At the r²SCAN level, Pd5Sn3Sr2 (Ibam) shows a Drude plasma energy ħΩ_p of 2.97 eV, a Fermi velocity v_F (rms) of 4.32 ×10⁵ m/s, a resistivity–mean free path product (ρλ) of 26.2 ×10⁻¹⁶ Ω m², a minimum unscreened plasma frequency of 2.53 eV, a highest plasma frequency ω_p in any direction of 3.30 eV and a figure of merit ρλ along the optimal transport axis of 23.1 ×10⁻¹⁶ Ω m².
According to r²SCAN, Ga2SY6 (P21/c) has a Drude plasma energy ħΩ_p of 1.24 eV, a Fermi velocity v_F (rms) of 2.01 ×10⁵ m/s, a resistivity–mean free path product (ρλ) of 71.4 ×10⁻¹⁶ Ω m², a minimum unscreened plasma frequency of 0.99 eV, a highest plasma frequency ω_p in any direction of 1.42 eV and a figure of merit ρλ along the optimal transport axis of 58.2 ×10⁻¹⁶ Ω m².
At the r²SCAN level, Hf6RhZn5 (Immm) shows a Drude plasma energy ħΩ_p of 2.26 eV, a Fermi velocity v_F (rms) of 2.70 ×10⁵ m/s, a resistivity–mean free path product (ρλ) of 27.8 ×10⁻¹⁶ Ω m², a minimum unscreened plasma frequency of 2.12 eV, a highest plasma frequency ω_p in any direction of 2.44 eV and a figure of merit ρλ along the optimal transport axis of 23.5 ×10⁻¹⁶ Ω m².
At the r²SCAN level, AuCa6In3 (P21/m) shows a Drude plasma energy ħΩ_p of 1.44 eV, a Fermi velocity v_F (rms) of 2.53 ×10⁵ m/s, a resistivity–mean free path product (ρλ) of 64.8 ×10⁻¹⁶ Ω m², a minimum unscreened plasma frequency of 1.09 eV, a highest plasma frequency ω_p in any direction of 1.89 eV and a figure of merit ρλ along the optimal transport axis of 39.8 ×10⁻¹⁶ Ω m².
According to r²SCAN, RhSc3Si3 (Pnma) has a Drude plasma energy ħΩ_p of 1.75 eV, a Fermi velocity v_F (rms) of 2.16 ×10⁵ m/s, a resistivity–mean free path product (ρλ) of 39.1 ×10⁻¹⁶ Ω m², a minimum unscreened plasma frequency of 1.58 eV, a highest plasma frequency ω_p in any direction of 1.88 eV and a figure of merit ρλ along the optimal transport axis of 33.8 ×10⁻¹⁶ Ω m².
At the r²SCAN level, Co5Fe3 (C2) shows a Drude plasma energy ħΩ_p of 7.06 eV, a Fermi velocity v_F (rms) of 6.22 ×10⁵ m/s, a resistivity–mean free path product (ρλ) of 7.93 ×10⁻¹⁶ Ω m², a minimum unscreened plasma frequency of 6.98 eV, a highest plasma frequency ω_p in any direction of 7.19 eV and a figure of merit ρλ along the optimal transport axis of 7.36 ×10⁻¹⁶ Ω m².
According to r²SCAN, EuRu2As2 (I4/mmm) has a Drude plasma energy ħΩ_p of 3.39 eV, a Fermi velocity v_F (rms) of 4.30 ×10⁵ m/s, a resistivity–mean free path product (ρλ) of 19.6 ×10⁻¹⁶ Ω m², a minimum unscreened plasma frequency of 3.06 eV, a highest plasma frequency ω_p in any direction of 3.97 eV and a figure of merit ρλ along the optimal transport axis of 14.4 ×10⁻¹⁶ Ω m².
At the r²SCAN level, Mo8Nb (I4/mmm) shows a Drude plasma energy ħΩ_p of 7.35 eV, a Fermi velocity v_F (rms) of 8.17 ×10⁵ m/s, a resistivity–mean free path product (ρλ) of 7.78 ×10⁻¹⁶ Ω m², a minimum unscreened plasma frequency of 7.20 eV, a highest plasma frequency ω_p in any direction of 7.66 eV and a figure of merit ρλ along the optimal transport axis of 7.18 ×10⁻¹⁶ Ω m².
At the r²SCAN level, Pd8In2S (Immm) shows a Drude plasma energy ħΩ_p of 3.85 eV, a Fermi velocity v_F (rms) of 4.51 ×10⁵ m/s, a resistivity–mean free path product (ρλ) of 16.1 ×10⁻¹⁶ Ω m², a minimum unscreened plasma frequency of 3.33 eV, a highest plasma frequency ω_p in any direction of 4.60 eV and a figure of merit ρλ along the optimal transport axis of 11.3 ×10⁻¹⁶ Ω m².
According to r²SCAN, Al7Au2Ca3 (R-3m) has a Drude plasma energy ħΩ_p of 4.66 eV, a Fermi velocity v_F (rms) of 6.73 ×10⁵ m/s, a resistivity–mean free path product (ρλ) of 16.2 ×10⁻¹⁶ Ω m², a minimum unscreened plasma frequency of 3.27 eV, a highest plasma frequency ω_p in any direction of 5.22 eV and a figure of merit ρλ along the optimal transport axis of 13.1 ×10⁻¹⁶ Ω m².
At the r²SCAN level, FeGa2Ti2 (I41/amd) shows a Drude plasma energy ħΩ_p of 1.28 eV, a Fermi velocity v_F (rms) of 2.30 ×10⁵ m/s, a resistivity–mean free path product (ρλ) of 73.0 ×10⁻¹⁶ Ω m², a minimum unscreened plasma frequency of 0.97 eV, a highest plasma frequency ω_p in any direction of 1.41 eV and a figure of merit ρλ along the optimal transport axis of 62.2 ×10⁻¹⁶ Ω m².
At the r²SCAN level, LaScRuSi2 (I-4m2) shows a Drude plasma energy ħΩ_p of 3.28 eV, a Fermi velocity v_F (rms) of 3.99 ×10⁵ m/s, a resistivity–mean free path product (ρλ) of 19.3 ×10⁻¹⁶ Ω m², a minimum unscreened plasma frequency of 2.47 eV, a highest plasma frequency ω_p in any direction of 3.61 eV and a figure of merit ρλ along the optimal transport axis of 16.7 ×10⁻¹⁶ Ω m².
According to r²SCAN, NiZr (Pnma) has a Drude plasma energy ħΩ_p of 3.24 eV, a Fermi velocity v_F (rms) of 3.47 ×10⁵ m/s, a resistivity–mean free path product (ρλ) of 17.7 ×10⁻¹⁶ Ω m², a minimum unscreened plasma frequency of 2.71 eV, a highest plasma frequency ω_p in any direction of 3.70 eV and a figure of merit ρλ along the optimal transport axis of 14.1 ×10⁻¹⁶ Ω m².
At the r²SCAN level, Mg3Pt2Sc3 (P-62m) shows a Drude plasma energy ħΩ_p of 3.63 eV, a Fermi velocity v_F (rms) of 3.99 ×10⁵ m/s, a resistivity–mean free path product (ρλ) of 16.0 ×10⁻¹⁶ Ω m², a minimum unscreened plasma frequency of 3.26 eV, a highest plasma frequency ω_p in any direction of 3.81 eV and a figure of merit ρλ along the optimal transport axis of 14.9 ×10⁻¹⁶ Ω m².
At the r²SCAN level, CuIr9Nb2 (P4/mmm) shows a Drude plasma energy ħΩ_p of 4.86 eV, a Fermi velocity v_F (rms) of 4.31 ×10⁵ m/s, a resistivity–mean free path product (ρλ) of 9.98 ×10⁻¹⁶ Ω m², a minimum unscreened plasma frequency of 3.67 eV, a highest plasma frequency ω_p in any direction of 5.36 eV and a figure of merit ρλ along the optimal transport axis of 8.05 ×10⁻¹⁶ Ω m².
According to r²SCAN, Sc2HfIr (Cmcm) has a Drude plasma energy ħΩ_p of 2.89 eV, a Fermi velocity v_F (rms) of 2.95 ×10⁵ m/s, a resistivity–mean free path product (ρλ) of 18.4 ×10⁻¹⁶ Ω m², a minimum unscreened plasma frequency of 1.87 eV, a highest plasma frequency ω_p in any direction of 4.10 eV and a figure of merit ρλ along the optimal transport axis of 9.68 ×10⁻¹⁶ Ω m².